At the AFQMC on cohesion (with the RPA's size correction) level, monoclinic aluminum titanium oxide Al4TiO8 in C2/m, monoclinic shows an AFQMC cohesive energy of 6.45 eV/atom and a correlation share of E_coh of 32 %.